Calculated properties

1. V5MoRu4 intermetallic (P4/mmm): r2SCAN net magnetic moment 0.24 μB/atom
2. Co2Ni intermetallic (I4/mmm): r2SCAN net magnetic moment 1.48 μB/atom